cubic Ga7AlAs8 in F-43m, No. 216, Br at the As position, ordered alloy, 16e Wyckoff site, 4-fold Ga coordination, average bond length 2.46 Å by r²SCAN -> Bader charge of the Br atom (defect charge +2) -0.57 e